Calculated properties

Formula; Symmetry; Method; Result
Ca2PdIn; P4/mmm; r2SCAN; volume 24.8 A^3/atom
InGaSiF6; P3m1; r2SCAN; "electron mass m* in the basal (ab) plane 2.0 m_e; effective mass of electrons along the crystallographic c axis 1.2 m_e"
ZrNb3O6; R-3; r2SCAN; elastic stiffness constant C15 -15.8 GPa
Ba8AuSb5; I-4; r2SCAN; Eg (r2SCAN, no SOC) 0.94 eV